compound & space group & theory & result \\
\hline
CuRh$_4$Hf$_5$ & P4/mmm & r²SCAN & field gradient Vzz (Cu) 2.24 ×10²¹ V/m²; field gradient's asymmetry (Cu) 0.00; quadrupole coupling size (Cu) 11.9 MHz; highest NQR line (Cu) 5.96 MHz \\
Ti$_2$CoBa$_4$O$_{10}$ & Cmce & r2SCAN+U & volume 14.6 Å³ per atom \\
CaZn2AlSi & Imm2 & r²SCAN & quadrupole coupling size (Al) 6.19 MHz; highest NQR line (Al) 1.83 MHz; field gradient Vzz (Si) 0.60 ×10²¹ V/m²; field gradient's asymmetry (Si) 0.34 \\
PtTa$_2$ & Fmmm & r²SCAN & bulk modulus 240 GPa \\
Ga$_4$Au$_2$Ca$_3$ & C2/m & r²SCAN & states at the Fermi level per eV per atom of its element (Ca 3d) 0.33; states at the Fermi level per eV per atom of its element (Au 5d) 0.082; states at the Fermi level per eV per atom of its element (Ga 4s) 0.027; states at the Fermi level per eV per atom of its element (Ga 4p) 0.51 \\
IrLa$_3$O$_7$ & Cmcm & HSE06 & computed band gap 1.38 eV \\
Sn$_3$Pd$_2$Ba$_3$ & Cmcm & r²SCAN & states at Fermi level with spin-orbit coupling 0.46 per eV per atom \\
Ir$_2$Ni & P$\bar{3}$m1 & r2SCAN + spin-orbit coupling & magnetic anisotropy constant 2.93 MJ/m³; magnetic anisotropy energy 0.72 meV per magnetic atom \\
Ba2Zn5Al3 & P-4m2 & r²SCAN & interband ε2 (0.5 eV) 78; interband ε2 (0.75 eV) 41; interband ε2 (1 eV) 27; interband ε2 (1.25 eV) 22; interband ε2 (1.5 eV) 22; interband ε2 (2 eV) 22 \\
ReNiAcO$_6$ & P312 & r2SCAN+U & mean Bader charge (Ni) 1.37 e; mean Bader charge (Ac) 2.44 e; mean Bader charge (Re) 3.13 e; mean Bader charge (O) -1.15 e \\
Cs$_4$GeBr$_6$ & R$\bar{3}$c & r2SCAN+rVV10 & distance to the next valence band 0.00 eV \\
CaCr2O6 & C2/m & r2SCAN+U shifted to the HSE06 gap & refractive index at 589 nm (along c) 2.04; refractive index at 589 nm (perpendicular to the bc plane) 2.24; refractive index at 589 nm (along b) 2.26 \\